First-principles data

## LaYTiO₅ (Pnma, no. 62)
HSE06 hybrid DFT results
formation energy: -3.6 eV/atom

## COS (R3m, no. 160)
r2SCAN+rVV10 results
formation energy: -0.5 eV/atom

## Lu6Rh8O21 (C2/c)
r2SCAN meta-GGA results
formation energy: -2.1 eV/atom

## Ru₃BeGaSi (P3m1, no. 156)
r2SCAN meta-GGA results
formation energy: -0.4 eV/atom

## Li₂₀Al₄H₇F₂₅ (R3, no. 146)
r2SCAN meta-GGA results
formation energy: -2.7 eV/atom

## WIr₈Tl (Cmmm, no. 65)
r2SCAN meta-GGA results
formation energy: 0.0 eV/atom

## NaLiHfZr₃N₆ (P3₁12, no. 151)
DFT (PBEsol) results
formation energy: -1.5 eV/atom

## CsPd15B2S2 (C2)
r2SCAN meta-GGA results
formation energy: -0.3 eV/atom

## TiPt₂Cd (I4/mmm, no. 139)
r2SCAN meta-GGA results
formation energy: -0.7 eV/atom

## Ni4In2RhRuO12 (P1)
r2SCAN meta-GGA results
formation energy: -1.2 eV/atom

## Na9Ni5Sn5O19 (P1)
r2SCAN+U results
formation energy: -1.8 eV/atom

## Mn₅Sc₃Ti₄O₁₆ (P2, no. 3)
r2SCAN meta-GGA results
formation energy: -2.9 eV/atom

## Co₈Ge (I4/mmm, no. 139)
r2SCAN meta-GGA results
formation energy: 0.0 eV/atom

## BaTa3Se6 (P-62m)
r2SCAN+rVV10 results
formation energy: -1.2 eV/atom

## V₂OF₈ (P-1, no. 2)
r2SCAN+U+rVV10 results
formation energy: -2.7 eV/atom

## K₂Na₃ (P4₂/mnm, no. 136)
r2SCAN meta-GGA results
formation energy: 0.0 eV/atom

## wurtzite GaAs
r2SCAN meta-GGA results
formation energy: -0.4 eV/atom
expt.: GaAs (zincblende, F-43m): formation enthalpy -74 kJ/mol, or -0.383 eV/atom

## Ti₉CuC₆Sb₂ (C2/m, no. 12)
DFT (PBEsol) results
formation energy: -0.8 eV/atom

## Zn(OH)₂ (P-3m1, no. 164)
r2SCAN+rVV10 results
formation energy: -1.3 eV/atom
expt.: Zn(OH)2 (P212121): formation enthalpy -642 kJ/mol, or -1.33 eV/atom (298 K)

## AlPaBr8 (P1)
r2SCAN meta-GGA results
formation energy: -1.5 eV/atom

## CaNi₇Pt₅₆ (Fm-3m, no. 225)
r2SCAN meta-GGA results
formation energy: -0.1 eV/atom

## Al₂CrTe₄ (P-3m1, no. 164)
r2SCAN+U+rVV10 results
formation energy: -0.4 eV/atom

## CsCl-type MnHg (Pm-3m, no. 221)
r2SCAN meta-GGA results
formation energy: 0.0 eV/atom
expt.: formation enthalpy -1 kcal/mol

## CuMg₇Zn₈Be₁₅AlTe₃₂ (P-42m, no. 111)
r2SCAN meta-GGA results
formation energy: -0.6 eV/atom